orthorhombic La<sub>2</sub>PdSe<sub>3</sub> (Pnma) / r²SCAN+rVV10 / minimum palladium–selenium bond distance d<sub>min</sub>: 2.53 Å / minimum lanthanum–selenium bond distance d<sub>min</sub>: 2.98 Å
triclinic C<sub>12</sub>H<sub>11</sub>CuIN<sub>3</sub>S<sub>2</sub> (P-1) / r²SCAN+rVV10 / minimum carbon–hydrogen bond distance d<sub>min</sub>: 1.08 Å / minimum carbon–nitrogen bond distance d<sub>min</sub>: 1.16 Å / C–C nearest-neighbor distance: 1.38 Å / minimum carbon–sulfur bond distance d<sub>min</sub>: 1.77 Å / minimum copper–nitrogen bond distance d<sub>min</sub>: 2.01 Å / minimum copper–iodine bond distance d<sub>min</sub>: 2.62 Å
rhombohedral CsAg<sub>4</sub>Pb<sub>3</sub>Cl<sub>12</sub> (R32) / r²SCAN+rVV10 / minimum silver–chlorine bond distance d<sub>min</sub>: 2.43 Å / minimum lead–chlorine bond distance d<sub>min</sub>: 2.78 Å / minimum cesium–chlorine bond distance d<sub>min</sub>: 3.47 Å
triclinic AgPSe<sub>4</sub> (P-1) / r²SCAN+rVV10 / minimum phosphorus–selenium bond distance d<sub>min</sub>: 2.20 Å / minimum silver–selenium bond distance d<sub>min</sub>: 2.51 Å
monoclinic Tl<sub>3</sub>CrNp<sub>2</sub>S<sub>6</sub> (C2/m) / r²SCAN / minimum chromium–sulfur bond distance d<sub>min</sub>: 2.50 Å / minimum neptunium–sulfur bond distance d<sub>min</sub>: 2.80 Å / minimum thallium–sulfur bond distance d<sub>min</sub>: 3.19 Å
NaHgInCl6 (P-31c) / r²SCAN+rVV10 / minimum indium–chlorine bond distance d<sub>min</sub>: 2.53 Å / minimum mercury–chlorine bond distance d<sub>min</sub>: 2.67 Å / minimum sodium–chlorine bond distance d<sub>min</sub>: 2.80 Å
monoclinic Ag<sub>3</sub>In<sub>2</sub>GaSe<sub>6</sub> (C2) / r²SCAN+rVV10 / minimum gallium–selenium bond distance d<sub>min</sub>: 2.42 Å / minimum indium–selenium bond distance d<sub>min</sub>: 2.58 Å / minimum silver–selenium bond distance d<sub>min</sub>: 2.62 Å
Sr3Ca12Mg (P4/mmm) / r²SCAN / Ca–Ca nearest-neighbor distance: 3.67 Å / minimum calcium–magnesium bond distance d<sub>min</sub>: 3.67 Å / minimum strontium–calcium bond distance d<sub>min</sub>: 4.00 Å